{"compound": "diamond cubic Si", "space_group": "Fd-3m", "system": "interstitial Si, net spin 0 μB at charge +2 and 1 μB at charge +1", "method": "HSE06 + one-dimensional multiphonon theory", "remark": "one charge is never the lowest (negative U); from an extrapolated curve; near or past the s-wave limit, so it only shows fast capture; such values missed their lab check badly, and real capture can be far faster", "σn(T = 300 K) for direct multiphonon capture of an electron at a defect of charge +2 [cm²]": 9.2e-14, "σn(T = 450 K) for direct multiphonon capture of an electron at a defect of charge +2 [cm²]": 1.5e-13, "Cn (300 K, direct multiphonon capture, defect charge q = +2 before capture) [cm³/s]": 1.9e-06, "Ea of the electron capture cross section around 300 K, defect initially in charge state +2 [eV]": 0.03}
{"compound": "anatase titanium dioxide", "space_group": "I4₁/amd, tetragonal", "system": "vanadium on the Ti site, overall spin moment 1 μB when the defect charge is +2, 0 μB when it is +1", "method": "HSE06 + one-dimensional multiphonon theory", "remark": "the same atoms are lower as another defect; the host also self-traps holes; from an extrapolated curve; such values missed their lab check badly, and real capture can be far faster", "direct multiphonon-emission cross section for valence-band hole capture at 300 K, q = +1 [cm²]": 2.9e-16, "direct multiphonon-emission cross section for valence-band hole capture at 150 K, q = +1 [cm²]": 1.3e-16, "direct multiphonon-emission cross section for valence-band hole capture at 450 K, q = +1 [cm²]": 4.4e-16, "Cp (300 K, direct multiphonon capture, defect charge q = +1 before capture) [cm³/s]": 2.8e-09, "local Arrhenius activation energy of the cross-section for capturing a hole at charge +1, near 300 K [eV]": 0.03}
{"compound": "monoclinic HfO2", "space_group": "P21/c", "system": "Ti on Hf's site next to interstitial H, net spin 0 μB at charge -1 and 1 μB at charge -2, in a metastable form at charge -1", "method": "HISS + one-dimensional multiphonon theory with HSE06 coupling", "remark": "one charge is never the lowest (negative U); the pair isn't bound at some charges; depends on where the coupling is taken; such values missed their lab check badly, and real capture can be far faster", "σn(T = 300 K) for direct multiphonon capture of an electron at a defect of charge -1 [cm²]": 2.3e-20}
{"compound": "wurtzite ZnO", "space_group": "P63mc", "system": "Mg on Zn's site next to a vacancy of O, net spin 0 μB at charge +2 and 1 μB at charge +1", "method": "HSE06 + one-dimensional multiphonon theory", "remark": "one charge is never the lowest (negative U); the pair isn't bound at some charges; from an extrapolated curve; near or past the s-wave limit, so it only shows fast capture; such values missed their lab check badly, and real capture can be far faster", "σn(T = 300 K) for direct multiphonon capture of an electron at a defect of charge +2 [cm²]": 6.4e-13, "σn(T = 150 K) for direct multiphonon capture of an electron at a defect of charge +2 [cm²]": 2.2e-13, "σn(T = 450 K) for direct multiphonon capture of an electron at a defect of charge +2 [cm²]": 8.6e-13, "Cn (300 K, direct multiphonon capture, defect charge q = +2 before capture) [cm³/s]": 1.5e-05, "Ea of the electron capture cross section around 300 K, defect initially in charge state +2 [eV]": 0.03}
{"compound": "4H-silicon carbide", "system": "H-vacancy pair (Hᵢ–V_Si), h configuration on the Si sublattice, M(q = 0) = 1 μ_B, M(q = -1) = 2 μ_B", "method": "DD-r2SCAN + one-dimensional multiphonon theory with HSE06 coupling", "remark": "may be a broken-symmetry spin state; the spin is unsure; other routes probably dominate; such values missed their lab check badly, and real capture can be far faster", "direct multiphonon-emission cross section for valence-band hole capture at 300 K, q = -1 [cm²]": 5.3e-22}
{"compound": "beta-silicon nitride", "system": "vacancy-C pair (VN–CN), N sites with 3 Si ligands, mean bond length 1.74 Å, and 3 Si ligands, mean bond length 1.74 Å, net spin moment 1 μB when the charge is -1 and 0 μB when it is -2, metastable geometry at charge -1", "method": "HISS + one-dimensional multiphonon theory with HSE06 coupling", "remark": "the pair isn't bound at some charges; depends on where the coupling is taken; such values missed their lab check badly, and real capture can be far faster", "σn(T = 300 K) for direct multiphonon capture of an electron at a defect of charge -1 [cm²]": 3.1e-22}